Relaxed structures from a DFT study of these cases:
- an S vacancy with added F near the interface of h-BN on monolayer MoS2
- an S vacancy near the interface of h-BN on monolayer MoS2

They can include metastable forms and reference structures, such as a clean host or a free molecule. Learned potentials proposed many of the starting structures, and made any amorphous part.

A periodic cell (B126Mo26N126S52), relaxed in r2SCAN+rVV10:
330
Lattice="11.4384 0 0 0 19.8119 0 0 0 16.3476" pbc="T T T"
S 2.658 0.463 1.522
S 11.018 1.224 1.522
S 7.938 1.984 1.521
S 4.857 2.748 1.521
S 1.777 3.512 1.52
S 10.139 4.273 1.52
S 7.06 5.035 1.52
S 3.977 5.799 1.519
S 0.898 6.56 1.518
S 9.26 7.322 1.518
S 6.18 8.085 1.518
S 3.099 8.845 1.518
S 0.019 9.605 1.518
S 8.377 10.37 1.518
S 5.299 11.131 1.518
S 2.22 11.891 1.518
S 10.576 12.655 1.519
S 7.496 13.419 1.519
S 4.42 14.18 1.52
S 1.341 14.943 1.52
S 9.696 15.706 1.52
S 6.617 16.467 1.521
S 3.541 17.229 1.521
S 0.46 17.991 1.522
S 8.817 18.751 1.522
S 5.738 19.511 1.522
Mo 9.258 0.716 3.077
Mo 6.178 1.478 3.077
Mo 3.097 2.242 3.077
Mo 0.019 3.004 3.076
Mo 8.379 3.765 3.076
Mo 5.298 4.528 3.076
Mo 2.217 5.291 3.075
Mo 10.579 6.052 3.075
Mo 7.5 6.814 3.074
Mo 4.418 7.576 3.074
Mo 1.338 8.337 3.074
Mo 9.698 9.099 3.074
Mo 6.619 9.862 3.074
Mo 3.539 10.622 3.074
Mo 0.459 11.384 3.074
Mo 8.817 12.148 3.074
Mo 5.738 12.91 3.075
Mo 2.66 13.671 3.075
Mo 11.017 14.434 3.076
Mo 7.937 15.197 3.076
Mo 4.859 15.958 3.077
Mo 1.781 16.72 3.077
Mo 10.138 17.482 3.077
Mo 7.058 18.243 3.078
Mo 3.979 19.005 3.078
Mo 0.899 19.768 3.077
S 2.658 0.464 4.633
S 11.018 1.225 4.632
S 7.939 1.985 4.632
S 4.857 2.749 4.632
S 1.776 3.513 4.632
S 10.139 4.274 4.631
S 7.06 5.037 4.631
S 3.977 5.8 4.631
S 0.898 6.561 4.631
S 9.26 7.323 4.63
S 6.179 8.086 4.629
S 3.098 8.845 4.629
S 0.019 9.605 4.63
S 8.377 10.369 4.629
S 5.299 11.13 4.629
S 2.22 11.89 4.63
S 10.576 12.654 4.63
S 7.496 13.417 4.631
S 4.42 14.178 4.631
S 1.341 14.941 4.631
S 9.696 15.705 4.632
S 6.618 16.466 4.633
S 3.541 17.228 4.633
S 0.46 17.991 4.633
S 8.818 18.751 4.633
S 5.738 19.511 4.634
B 0.536 5.351 7.943
N 10.884 6.294 7.933
B 2.17 7.238 7.944
B 11.157 7.71 7.928
N 1.081 8.182 7.926
N 10.067 8.654 7.937
N 5.165 9.596 7.948
B 5.437 11.012 7.947
N 6.8 11.484 7.947
N 5.982 13.842 7.95
B 6.255 15.257 7.943
N 5.165 16.2 7.934
B 7.889 17.143 7.948
B 5.437 17.616 7.932
N 6.8 18.088 7.93
N 4.348 18.56 7.941
B 4.621 0.163 7.969
N 8.433 0.163 7.964
B 2.17 0.634 7.96
N 5.983 0.635 7.987
N 3.532 1.106 7.982
B 11.157 1.106 7.953
N 1.081 1.578 7.953
B 8.705 1.579 7.987
N 10.067 2.05 7.968
B 6.255 2.05 8.027
B 3.805 2.521 8.012
N 7.616 2.522 8.03
B 1.353 2.993 7.964
N 2.715 3.464 7.996
B 10.339 3.465 7.971
N 0.263 3.936 7.952
B 7.888 3.937 8.032
N 9.249 4.408 7.997
B 2.988 4.879 7.995
N 4.349 5.35 8.03
N 1.898 5.822 7.952
B 9.522 5.823 7.97
B 7.071 6.294 8.016
B 4.621 6.765 7.999
N 8.432 6.766 7.981
N 5.982 7.237 8.001
N 3.532 7.709 7.961
B 8.705 8.181 7.955
B 6.254 8.652 7.964
B 3.803 9.125 7.952
N 7.616 9.124 7.952
B 1.353 9.598 7.954
N 2.714 10.069 7.958
B 10.34 10.069 7.965
N 0.264 10.541 7.982
B 7.889 10.54 7.955
N 9.251 11.012 7.978
B 2.986 11.485 7.983
B 0.536 11.956 8.024
N 4.348 11.956 7.964
N 1.897 12.428 8.027
B 9.524 12.427 8.009
B 7.073 12.899 7.96
N 10.885 12.899 8.048
B 4.62 13.371 7.968
N 8.435 13.37 7.994
B 2.169 13.843 8.031
N 3.53 14.314 7.995
B 8.707 14.785 7.995
N 10.068 15.256 8.031
B 3.802 15.729 7.971
N 7.617 15.728 7.954
B 1.352 16.2 8.018
N 2.713 16.672 7.984
B 10.34 16.671 8.002
N 0.263 17.143 8.005
N 9.251 17.615 7.965
B 2.986 18.087 7.959
B 0.535 18.558 7.969
N 1.897 19.03 7.957
B 9.523 19.031 7.958
B 7.072 19.504 7.959
N 10.884 19.502 7.953
N 5.166 2.993 8.051
B 5.438 4.407 8.052
N 6.799 4.88 8.055
B 11.157 14.313 8.052
N 1.08 14.785 8.055
N 0.536 5.351 11.25
B 4.349 5.351 11.25
B 1.898 5.823 11.249
N 9.523 5.823 11.249
N 7.072 6.295 11.249
B 10.885 6.295 11.249
N 4.621 6.766 11.248
B 8.434 6.766 11.248
N 2.17 7.238 11.248
B 5.983 7.238 11.248
B 3.532 7.71 11.248
N 11.157 7.71 11.248
B 1.081 8.181 11.247
N 8.706 8.182 11.247
N 6.255 8.653 11.247
B 10.068 8.653 11.247
N 3.804 9.125 11.247
B 7.617 9.125 11.247
N 1.353 9.596 11.247
B 5.166 9.597 11.247
B 2.715 10.068 11.247
N 10.34 10.068 11.247
B 0.264 10.54 11.247
N 7.889 10.54 11.247
N 5.438 11.012 11.247
B 9.251 11.012 11.247
N 2.987 11.483 11.247
B 6.8 11.483 11.247
N 0.536 11.955 11.248
B 4.349 11.955 11.247
B 1.898 12.427 11.248
N 9.523 12.427 11.248
N 7.072 12.899 11.248
B 10.885 12.899 11.248
N 4.621 13.37 11.248
B 8.434 13.37 11.248
N 2.17 13.842 11.249
B 5.983 13.842 11.248
B 3.532 14.314 11.249
N 11.157 14.314 11.249
B 1.081 14.786 11.25
N 8.706 14.786 11.249
N 6.255 15.257 11.249
B 10.068 15.257 11.25
N 3.804 15.729 11.25
B 7.617 15.729 11.25
N 4.621 0.162 11.252
B 8.434 0.162 11.252
N 2.17 0.634 11.252
B 5.983 0.634 11.252
B 3.531 1.106 11.252
N 11.157 1.106 11.252
B 1.08 1.578 11.252
N 8.706 1.577 11.252
N 6.255 2.049 11.252
B 10.068 2.049 11.252
N 3.804 2.521 11.252
B 7.617 2.521 11.252
N 1.353 2.993 11.251
B 5.166 2.993 11.252
B 2.714 3.464 11.251
N 10.34 3.464 11.251
B 0.263 3.936 11.251
N 7.889 3.936 11.251
N 5.438 4.408 11.251
B 9.251 4.408 11.25
N 2.987 4.88 11.25
B 6.8 4.88 11.25
N 1.353 16.201 11.251
B 5.166 16.201 11.25
B 2.715 16.672 11.251
N 10.34 16.672 11.251
B 0.264 17.144 11.251
N 7.889 17.144 11.251
N 5.438 17.616 11.251
B 9.251 17.616 11.252
N 2.987 18.088 11.252
B 6.8 18.087 11.251
N 0.536 18.559 11.252
B 4.349 18.559 11.252
B 1.898 19.031 11.252
N 9.523 19.031 11.252
N 7.072 19.502 11.252
B 10.885 19.503 11.252
B 5.437 4.407 14.447
N 6.799 4.879 14.444
N 10.885 12.899 14.449
B 11.157 14.313 14.447
N 1.079 14.785 14.444
B 4.621 0.163 14.534
N 8.433 0.163 14.54
B 2.17 0.634 14.544
N 5.982 0.635 14.517
N 3.532 1.106 14.521
B 8.705 1.579 14.516
B 6.255 2.05 14.475
N 10.066 2.05 14.535
B 3.804 2.521 14.49
N 7.616 2.522 14.472
B 1.353 2.993 14.538
N 5.165 2.993 14.451
N 2.715 3.464 14.505
B 10.339 3.465 14.531
N 0.263 3.936 14.549
B 7.888 3.937 14.468
N 9.249 4.408 14.504
B 2.987 4.879 14.504
N 4.348 5.35 14.468
N 1.898 5.822 14.545
B 9.521 5.823 14.528
B 7.071 6.294 14.481
B 4.62 6.765 14.497
N 8.432 6.766 14.515
N 5.981 7.237 14.494
N 3.531 7.709 14.534
B 8.705 8.181 14.54
B 6.254 8.652 14.531
B 3.803 9.125 14.542
N 7.616 9.124 14.542
B 1.352 9.598 14.54
N 5.165 9.596 14.546
N 2.714 10.069 14.536
B 10.34 10.069 14.53
N 0.263 10.541 14.513
B 7.889 10.54 14.539
B 5.437 11.012 14.547
N 9.251 11.012 14.517
B 2.985 11.485 14.512
N 6.8 11.483 14.547
B 0.535 11.956 14.472
N 4.347 11.956 14.531
N 1.897 12.428 14.469
B 9.524 12.427 14.487
B 7.072 12.899 14.535
B 4.62 13.371 14.529
N 8.434 13.37 14.503
B 2.168 13.842 14.467
N 5.982 13.842 14.547
N 3.53 14.314 14.503
B 8.707 14.785 14.504
N 10.068 15.256 14.469
B 3.802 15.729 14.529
N 7.617 15.728 14.546
B 1.351 16.2 14.483
N 2.713 16.672 14.517
B 10.339 16.671 14.499
N 0.262 17.143 14.498
N 9.25 17.615 14.538
B 2.986 18.087 14.544
B 0.535 18.558 14.535
N 1.897 19.03 14.547
B 9.522 19.031 14.546
B 7.071 19.503 14.545
B 11.156 1.106 14.552
N 1.08 1.578 14.552
B 0.535 5.351 14.556
N 10.883 6.294 14.565
B 2.17 7.237 14.552
B 11.156 7.71 14.567
N 1.08 8.182 14.569
N 10.067 8.654 14.558
B 6.255 15.257 14.556
N 5.164 16.2 14.566
B 7.889 17.143 14.555
B 5.437 17.616 14.57
N 6.799 18.088 14.573
N 4.348 18.56 14.562
N 10.884 19.502 14.551

A periodic cell (B126FMo26N126S52, net moment 1 μB), relaxed in r2SCAN+rVV10:
331
Lattice="11.4384 0 0 0 19.8119 0 0 0 16.3476" pbc="T T T"
S 4.838 0.213 1.502
S 1.779 0.973 1.493
S 10.12 1.736 1.474
S 7.026 2.508 1.495
S 3.967 3.263 1.509
S 0.905 4.036 1.485
S 9.23 4.806 1.485
S 6.159 5.551 1.51
S 3.093 6.314 1.508
S 0.007 7.079 1.506
S 8.358 7.84 1.508
S 5.283 8.594 1.514
S 2.204 9.356 1.513
S 10.562 10.118 1.513
S 7.482 10.878 1.514
S 4.402 11.638 1.514
S 1.321 12.398 1.513
S 9.682 13.16 1.512
S 6.604 13.922 1.512
S 3.521 14.683 1.51
S 0.441 15.435 1.502
S 8.801 16.2 1.503
S 5.719 16.961 1.501
S 2.648 17.733 1.501
S 11.001 18.478 1.483
S 7.912 19.245 1.483
Mo 0.007 0.448 3.03
Mo 8.348 1.217 3.029
Mo 10.569 3.541 3.013
Mo 0.885 17.216 3.047
Mo 9.24 17.985 3.045
Mo 6.153 18.743 3.046
Mo 5.283 1.99 3.062
Mo 2.204 2.751 3.057
Mo 7.482 4.277 3.058
Mo 4.404 5.039 3.067
Mo 1.331 5.806 3.057
Mo 9.68 6.57 3.057
Mo 6.603 7.324 3.068
Mo 3.525 8.086 3.069
Mo 0.444 8.849 3.067
Mo 8.802 9.61 3.069
Mo 5.723 10.37 3.071
Mo 2.642 11.132 3.07
Mo 11.001 11.894 3.07
Mo 7.923 12.656 3.07
Mo 4.842 13.418 3.069
Mo 1.761 14.177 3.066
Mo 10.122 14.94 3.064
Mo 7.043 15.702 3.064
Mo 3.961 16.463 3.061
Mo 3.082 19.515 3.058
S 10.113 1.701 4.52
S 4.843 0.205 4.614
S 1.756 0.97 4.61
S 7.049 2.493 4.612
S 3.961 3.256 4.62
S 0.882 4.026 4.602
S 9.247 4.787 4.602
S 6.166 5.542 4.622
S 3.085 6.308 4.623
S 0.005 7.069 4.616
S 8.364 7.83 4.622
S 5.284 8.59 4.627
S 2.202 9.354 4.625
S 10.562 10.116 4.625
S 7.484 10.877 4.627
S 4.401 11.64 4.627
S 1.321 12.403 4.625
S 9.683 13.166 4.625
S 6.604 13.929 4.625
S 3.52 14.691 4.622
S 0.443 15.451 4.618
S 8.805 16.219 4.617
S 5.721 16.976 4.616
S 2.638 17.734 4.613
S 11.013 18.48 4.589
S 7.9 19.25 4.587
F 9.846 0.765 6.02
N 4.624 5.186 7.932
B 4.896 6.601 7.926
B 2.444 7.073 7.945
N 6.259 7.074 7.927
N 3.807 7.546 7.931
N 1.355 8.017 7.942
B 8.981 8.017 7.948
N 10.343 8.489 7.938
B 1.628 9.433 7.949
B 10.615 9.905 7.937
N 0.539 10.377 7.94
N 11.159 12.737 7.941
B 11.431 14.153 7.948
B 4.896 0.001 8.013
N 3.804 0.944 8.012
B 4.079 2.357 8.004
N 5.442 2.828 7.994
N 2.988 3.3 8.016
B 5.715 4.242 7.968
B 3.261 4.714 7.972
N 7.077 4.713 7.987
B 0.809 5.185 8.034
N 2.171 5.658 7.974
B 9.798 5.656 8.027
B 7.348 6.128 7.957
N 11.159 6.13 8.008
N 8.71 6.601 7.968
B 11.432 7.544 7.957
B 6.53 8.49 7.954
B 4.079 8.962 7.964
N 7.892 8.962 7.954
N 5.441 9.434 7.983
N 2.99 9.906 7.977
B 8.163 10.378 7.974
B 5.713 10.849 8.02
N 9.525 10.85 7.952
B 3.262 11.321 8.007
N 7.074 11.321 8.018
B 0.811 11.793 7.954
N 4.623 11.792 8.043
N 2.173 12.264 7.989
B 9.797 12.265 7.956
B 7.345 12.736 8.017
B 4.895 13.208 8.041
N 8.707 13.208 7.982
B 2.445 13.68 7.99
N 6.256 13.68 8.04
N 3.806 14.151 8.021
N 1.355 14.624 7.959
B 8.979 14.624 7.977
B 6.529 15.095 8.017
N 10.341 15.097 7.954
B 4.078 15.567 8.002
N 7.89 15.567 8
B 1.626 16.041 7.977
N 5.439 16.038 8.006
N 2.988 16.511 7.983
B 10.613 16.514 8.005
N 0.537 16.985 8.005
B 8.164 16.984 8.037
B 5.713 17.454 8.008
B 3.259 17.927 7.997
N 7.074 17.926 8.047
N 4.622 18.397 7.993
N 2.17 18.87 8.04
B 2.441 0.473 8.062
N 6.258 0.471 8.06
N 1.353 1.416 8.142
B 6.534 1.885 8.065
N 7.894 2.356 8.145
B 1.626 2.829 8.099
N 0.538 3.773 8.124
B 8.166 3.769 8.086
N 9.527 4.244 8.115
N 9.525 17.456 8.065
B 0.806 18.401 8.083
B 7.35 19.341 8.123
B 11.429 0.946 8.241
B 10.615 3.299 8.203
B 9.796 18.87 8.186
N 11.16 19.339 8.21
B 8.984 1.414 8.256
N 10.345 1.894 8.337
N 8.703 19.808 8.264
N 2.449 7.081 11.25
B 3.811 7.553 11.245
B 1.36 8.025 11.246
N 8.986 8.025 11.249
N 6.534 8.496 11.241
B 10.347 8.496 11.246
N 4.083 8.968 11.238
B 7.896 8.968 11.242
N 1.632 9.44 11.238
B 5.445 9.44 11.237
B 2.994 9.912 11.237
N 10.619 9.912 11.239
B 0.543 10.383 11.238
N 8.169 10.383 11.238
N 5.717 10.855 11.236
B 9.53 10.855 11.239
N 3.266 11.326 11.237
B 7.079 11.327 11.238
N 0.815 11.798 11.24
B 4.628 11.798 11.238
B 2.177 12.27 11.241
N 9.802 12.27 11.243
N 7.352 12.742 11.244
B 11.164 12.742 11.246
N 4.9 13.213 11.243
B 8.713 13.214 11.25
N 2.449 13.685 11.248
B 6.262 13.685 11.249
N 4.9 0.005 11.309
B 8.713 0.005 11.349
N 2.449 0.477 11.315
B 6.261 0.477 11.323
B 3.81 0.948 11.305
B 1.359 1.42 11.325
N 6.534 1.892 11.321
B 10.347 1.893 11.345
N 4.083 2.364 11.295
B 7.896 2.364 11.331
N 1.632 2.836 11.308
B 5.445 2.835 11.298
B 2.993 3.307 11.29
N 10.619 3.308 11.331
B 0.542 3.779 11.307
N 8.168 3.78 11.312
N 5.717 4.251 11.281
B 9.53 4.251 11.309
N 3.266 4.723 11.271
B 7.079 4.722 11.285
N 0.815 5.195 11.282
B 4.628 5.194 11.266
B 2.177 5.666 11.266
N 9.802 5.667 11.283
N 7.351 6.138 11.265
B 11.164 6.138 11.272
N 4.9 6.609 11.252
B 8.713 6.609 11.265
B 6.262 7.081 11.251
N 11.437 7.553 11.253
B 3.811 14.157 11.251
N 11.436 14.157 11.259
B 1.36 14.629 11.261
N 8.985 14.629 11.266
N 6.534 15.101 11.264
B 10.347 15.101 11.275
N 4.083 15.572 11.264
B 7.896 15.572 11.278
N 1.632 16.043 11.28
B 5.445 16.044 11.273
B 2.994 16.515 11.279
N 10.619 16.515 11.302
B 0.543 16.987 11.303
N 8.168 16.987 11.306
N 5.717 17.459 11.294
B 9.53 17.459 11.321
N 3.266 17.93 11.295
B 7.079 17.931 11.313
N 0.815 18.401 11.326
B 4.628 18.402 11.299
B 2.177 18.873 11.312
N 7.35 19.345 11.338
B 11.164 19.345 11.343
N 11.437 0.949 11.35
N 8.985 1.421 11.356
N 9.802 18.873 11.35
N 4.63 11.802 14.434
B 4.902 13.216 14.443
N 8.716 0.009 14.542
B 2.45 0.482 14.539
B 0 0.953 14.495
N 1.361 1.425 14.496
B 8.989 1.424 14.51
N 10.349 1.896 14.471
N 7.899 2.367 14.528
B 1.633 2.839 14.495
N 2.994 3.311 14.533
B 10.621 3.31 14.469
N 0.544 3.782 14.47
B 8.171 3.782 14.524
N 9.532 4.253 14.489
B 0.816 5.197 14.503
N 2.177 5.669 14.535
B 9.804 5.668 14.513
N 11.165 6.14 14.512
N 8.715 6.612 14.542
B 2.451 7.084 14.546
B -0.001 7.555 14.537
N 1.361 8.028 14.543
B 8.987 8.028 14.541
B 6.536 8.501 14.529
N 10.348 8.499 14.546
B 4.085 8.972 14.514
N 7.897 8.972 14.526
B 1.635 9.443 14.528
N 5.447 9.444 14.494
N 2.996 9.915 14.498
B 10.621 9.915 14.541
N 0.545 10.386 14.537
B 8.169 10.388 14.504
B 5.719 10.859 14.457
N 9.531 10.859 14.526
B 3.269 11.33 14.47
N 7.08 11.331 14.46
B 0.818 11.802 14.526
N 2.179 12.273 14.491
B 9.803 12.274 14.529
B 7.352 12.745 14.469
N 11.166 12.745 14.547
N 8.713 13.217 14.511
B 2.452 13.688 14.5
N 6.263 13.688 14.45
N 3.813 14.159 14.469
B 8.986 14.631 14.545
B 6.535 15.102 14.499
B 4.085 15.574 14.51
N 7.896 15.574 14.54
N 5.446 16.046 14.516
N 11.167 19.35 14.535
B 4.902 0.009 14.577
N 6.265 0.481 14.577
N 3.812 0.953 14.561
B 6.537 1.896 14.562
B 4.084 2.368 14.558
N 5.447 2.839 14.575
B 5.719 4.254 14.575
B 3.267 4.726 14.55
N 7.082 4.725 14.562
N 4.629 5.198 14.582
B 7.353 6.141 14.559
B 4.902 6.613 14.57
N 6.264 7.085 14.567
N 3.813 7.557 14.554
B 0 14.159 14.562
N 1.362 14.63 14.55
N 10.348 15.103 14.582
B 1.634 16.046 14.565
N 2.996 16.517 14.551
B 10.621 16.519 14.588
N 0.545 16.991 14.588
B 8.17 16.99 14.568
B 5.719 17.461 14.558
N 9.532 17.463 14.584
B 3.268 17.933 14.566
N 7.081 17.933 14.572
B 0.817 18.407 14.562
N 4.63 18.405 14.576
N 2.179 18.878 14.56
B 9.805 18.878 14.553
B 7.354 19.349 14.567

A periodic cell (B126FMo26N126S52, net moment 1 μB), relaxed in r2SCAN+rVV10:
331
Lattice="11.4384 0 0 0 19.8119 0 0 0 16.3476" pbc="T T T"
S 1.543 0.037 1.475
S 9.905 0.798 1.476
S 6.818 1.575 1.484
S 3.747 2.329 1.492
S 0.665 3.084 1.478
S 9.02 3.85 1.497
S 5.947 4.613 1.505
S 2.881 5.375 1.488
S 11.213 6.142 1.487
S 8.138 6.897 1.506
S 5.069 7.658 1.504
S 1.989 8.421 1.499
S 10.34 9.185 1.502
S 7.263 9.941 1.505
S 4.187 10.7 1.502
S 1.106 11.464 1.502
S 9.463 12.225 1.504
S 6.385 12.98 1.501
S 3.303 13.739 1.497
S 0.223 14.505 1.5
S 8.587 15.265 1.498
S 5.506 16.022 1.49
S 2.419 16.78 1.48
S 10.784 17.554 1.491
S 7.709 18.307 1.478
S 4.637 19.088 1.476
Mo 8.134 0.284 3.018
Mo 5.064 1.054 3.041
Mo 1.984 1.813 3.037
Mo 10.345 2.574 3.04
Mo 1.109 4.872 3.023
Mo 3.744 15.522 3.044
Mo 0.663 16.289 3.048
Mo 9.027 17.049 3.047
Mo 5.947 17.81 3.035
Mo 2.873 18.567 3.014
Mo 11.224 19.339 3.036
Mo 7.266 3.34 3.054
Mo 4.186 4.098 3.053
Mo 9.462 5.623 3.055
Mo 6.383 6.387 3.062
Mo 3.308 7.149 3.053
Mo 0.225 7.912 3.052
Mo 8.583 8.673 3.061
Mo 5.505 9.433 3.061
Mo 2.427 10.195 3.058
Mo 10.784 10.958 3.059
Mo 7.704 11.717 3.06
Mo 4.625 12.477 3.057
Mo 1.545 13.24 3.056
Mo 9.904 14.002 3.058
Mo 6.825 14.761 3.052
S 1.57 0.01 4.564
S 9.873 0.786 4.562
S 6.827 1.551 4.595
S 3.74 2.315 4.604
S 0.675 3.113 4.568
S 9.031 3.838 4.611
S 5.943 4.603 4.614
S 2.859 5.366 4.601
S 11.231 6.126 4.6
S 8.145 6.891 4.616
S 5.062 7.655 4.616
S 1.987 8.416 4.609
S 10.346 9.179 4.614
S 7.263 9.942 4.617
S 4.185 10.703 4.615
S 1.107 11.466 4.614
S 9.465 12.227 4.615
S 6.384 12.987 4.612
S 3.305 13.751 4.609
S 0.226 14.516 4.61
S 8.584 15.275 4.609
S 5.503 16.037 4.599
S 2.427 16.804 4.592
S 10.786 17.567 4.604
S 7.704 18.326 4.59
S 4.621 19.08 4.586
F 0.178 1.293 6.371
B 0.066 1.252 7.833
N 6.327 7.383 7.949
B 6.599 8.798 7.933
B 4.146 9.268 7.922
N 5.508 9.74 7.899
N 3.056 10.211 7.926
B 8.233 10.683 7.939
B 5.781 11.156 7.899
B 3.33 11.627 7.914
N 7.143 11.627 7.908
B 0.879 12.097 7.938
N 4.691 12.1 7.902
N 2.241 12.57 7.924
B 9.866 12.569 7.936
B 7.415 13.042 7.93
N 11.228 13.04 7.932
B 4.964 13.515 7.941
N 8.776 13.513 7.935
N 5.509 3.138 8.029
B 5.782 4.555 8
B 3.333 5.027 8.035
N 7.142 5.026 8.008
N 4.693 5.498 7.98
N 2.24 5.968 8.039
B 7.416 6.44 7.996
B 4.964 6.912 7.954
N 8.777 6.912 8.034
B 2.511 7.383 8
B 0.061 7.852 8.045
N 3.873 7.854 7.951
N 1.423 8.325 8.015
B 9.05 8.325 8.01
N 10.411 8.796 8.03
N 7.961 9.268 7.959
B 1.695 9.739 7.971
B 10.683 10.211 7.986
N 0.606 10.682 7.969
N 9.594 11.154 7.954
B 2.514 13.986 7.952
N 6.326 13.986 7.954
B 0.063 14.456 7.953
N 3.876 14.458 7.973
N 1.425 14.927 7.97
B 9.049 14.928 7.968
B 6.598 15.401 8.001
N 10.411 15.398 7.974
B 4.148 15.874 8.022
N 7.958 15.87 8.006
B 1.698 16.342 8.029
N 5.51 16.344 8.042
N 3.059 16.816 8.05
B 10.682 16.813 8.039
B 8.234 17.285 8.047
B 4.971 0.306 8.089
N 8.78 0.306 8.08
N 6.33 0.777 8.062
N 3.885 1.249 8.13
B 9.058 1.73 8.121
B 6.602 2.193 8.054
B 4.151 2.666 8.086
N 7.955 2.668 8.081
N 3.064 3.615 8.104
B 10.675 3.599 8.146
N 0.608 4.08 8.126
B 8.231 4.081 8.065
N 9.591 4.557 8.107
B 0.876 5.491 8.08
B 9.866 5.969 8.076
N 11.228 6.44 8.078
N 0.608 17.28 8.073
B 5.784 17.758 8.063
N 9.592 17.751 8.076
B 3.328 18.233 8.087
N 7.144 18.23 8.061
B 0.867 18.702 8.132
N 4.693 18.703 8.085
N 2.242 19.175 8.13
B 9.878 19.17 8.115
B 7.423 19.647 8.063
B 2.522 0.78 8.18
N 1.449 1.73 8.242
N 10.396 2.205 8.182
B 1.703 3.142 8.168
N 11.224 19.625 8.17
B 6.329 7.369 11.249
N 0.065 7.842 11.25
B 3.878 7.841 11.246
B 1.427 8.313 11.245
N 9.052 8.313 11.242
N 6.601 8.784 11.235
B 10.414 8.785 11.24
N 4.151 9.256 11.232
B 7.963 9.256 11.233
N 1.7 9.729 11.232
B 5.512 9.728 11.229
B 3.061 10.2 11.229
N 10.687 10.2 11.231
B 0.61 10.672 11.23
N 8.236 10.672 11.227
N 5.785 11.143 11.224
B 9.597 11.144 11.229
N 3.334 11.615 11.225
B 7.146 11.615 11.225
N 0.882 12.087 11.229
B 4.695 12.087 11.225
B 2.244 12.559 11.23
N 9.87 12.559 11.231
N 7.419 13.03 11.229
B 11.231 13.031 11.236
N 4.967 13.502 11.229
B 8.78 13.502 11.236
N 2.516 13.973 11.238
B 6.329 13.974 11.233
N 0.065 14.445 11.249
B 3.878 14.445 11.24
N 9.053 14.917 11.25
N 6.601 15.388 11.245
N 4.967 0.293 11.306
B 8.78 0.294 11.316
N 2.516 0.765 11.329
B 6.329 0.765 11.306
N 0.065 1.237 11.34
B 3.877 1.236 11.317
B 1.425 1.708 11.326
N 9.052 1.709 11.325
N 6.601 2.18 11.309
B 10.415 2.179 11.318
N 4.15 2.652 11.312
B 7.964 2.651 11.309
N 1.699 3.124 11.324
B 5.512 3.123 11.303
B 3.06 3.596 11.31
N 10.687 3.596 11.317
B 0.609 4.067 11.31
N 8.235 4.067 11.297
N 5.784 4.539 11.286
B 9.598 4.538 11.296
N 3.333 5.011 11.29
B 7.146 5.01 11.281
N 0.882 5.483 11.288
B 4.694 5.482 11.277
B 2.244 5.954 11.278
N 9.87 5.954 11.276
N 7.418 6.426 11.261
B 11.232 6.426 11.271
N 4.967 6.898 11.254
B 8.78 6.898 11.259
N 2.517 7.37 11.254
B 1.427 14.917 11.254
B 10.414 15.389 11.261
N 4.15 15.86 11.254
B 7.963 15.861 11.258
N 1.699 16.332 11.274
B 5.512 16.332 11.257
B 3.061 16.803 11.274
N 10.686 16.804 11.286
B 0.61 17.276 11.293
N 8.235 17.275 11.279
N 5.784 17.747 11.275
B 9.597 17.748 11.295
N 3.333 18.218 11.295
B 7.146 18.219 11.285
N 0.882 18.69 11.318
B 4.694 18.69 11.293
B 2.243 19.162 11.315
N 9.869 19.162 11.32
N 7.418 19.634 11.303
B 11.231 19.635 11.318
N 11.232 6.426 14.443
B 0.065 7.841 14.439
N 10.414 8.784 14.438
N 5.513 16.332 14.437
B 5.785 17.747 14.448
B 4.967 0.292 14.505
N 6.329 0.765 14.522
N 3.878 1.236 14.541
B 10.687 3.597 14.546
N 0.611 4.069 14.531
B 8.237 4.068 14.548
N 9.599 4.54 14.518
B 3.333 5.012 14.543
N 7.148 5.011 14.546
B 0.882 5.484 14.487
N 2.244 5.955 14.499
B 9.871 5.955 14.473
B 7.42 6.426 14.518
B 4.968 6.898 14.543
N 8.781 6.897 14.471
B 2.515 7.37 14.492
N 6.33 7.369 14.535
N 3.877 7.841 14.527
N 1.426 8.313 14.456
B 9.054 8.312 14.466
B 6.603 8.784 14.532
B 4.15 9.256 14.538
N 7.964 9.255 14.503
B 1.698 9.727 14.488
N 3.06 10.199 14.527
B 10.686 10.198 14.473
N 0.609 10.671 14.486
B 8.236 10.671 14.516
N 9.598 11.142 14.503
B 3.333 11.615 14.537
N 7.147 11.615 14.541
B 0.882 12.086 14.52
N 4.695 12.087 14.546
N 2.244 12.558 14.531
B 9.87 12.558 14.527
B 7.418 13.031 14.526
N 11.231 13.029 14.535
B 4.968 13.503 14.511
N 8.78 13.502 14.53
B 2.518 13.974 14.517
N 6.33 13.975 14.5
B 0.066 14.445 14.542
N 3.879 14.446 14.49
N 1.428 14.917 14.527
B 9.052 14.918 14.525
B 6.601 15.39 14.472
N 10.414 15.389 14.546
B 4.152 15.861 14.461
N 7.963 15.861 14.49
B 1.701 16.332 14.516
N 3.062 16.803 14.471
B 10.687 16.804 14.55
N 0.611 17.275 14.549
B 8.235 17.276 14.5
N 9.596 17.747 14.545
B 3.334 18.218 14.482
N 7.146 18.219 14.472
N 4.695 18.69 14.457
N 2.245 19.161 14.532
B 7.418 19.633 14.518
N 8.779 0.293 14.565
B 2.517 0.764 14.554
B 0.066 1.237 14.592
N 1.428 1.709 14.585
B 9.053 1.709 14.578
B 6.602 2.18 14.558
N 10.415 2.182 14.589
B 4.15 2.652 14.563
N 7.964 2.653 14.57
B 1.699 3.125 14.562
N 5.512 3.124 14.571
N 3.061 3.597 14.563
B 5.785 4.54 14.564
N 4.695 5.483 14.556
N 5.512 9.728 14.555
B 5.785 11.143 14.55
B 0.883 18.69 14.559
B 9.869 19.162 14.57
N 11.232 19.633 14.594
